The reaction Ti-O + H2O → Ti-OH + H-O of one molecule with one Ti-O bond in a-TiO2 (at one 1.77 Å bond picked as typical, with the attacked Ti bonded to 6 O, and the leaving O to 2 Ti at an angle of 155° to the bond, with the molecule beside it, before it reacts) was studied in r2SCAN+rVV10 (remark: a learned potential made the glass; other bonds change too), where its internuclear distance r between the attacked titanium and the leaving oxygen equals 1.80 Å, its distance from the molecule-derived O to the attacked Ti site equals 3.25 Å, its distance between the O of the molecule and the transferred H equals 1.02 Å and its interatomic distance between the departing O and the migrating H equals 1.42 Å.
The reaction Ti-O + H2O → Ti-OH + H-O of one molecule with one Ti-O bond in a-TiSi2O6 (at one 1.79 Å bond picked as typical, with the attacked Ti bonded to 4 O, and the leaving O to 1 Si and 1 Ti at an angle of 165° to the bond, in the product) was studied in r2SCAN+rVV10 (remark: a learned potential made the glass; other bonds change too; the attacked bond doesn't fully break), where its internuclear distance r between the attacked titanium and the leaving oxygen equals 2.18 Å, its distance from the molecule-derived O to the attacked Ti site equals 1.82 Å, its distance between the O of the molecule and the transferred H equals 3.23 Å and its interatomic distance between the departing O and the migrating H equals 0.99 Å.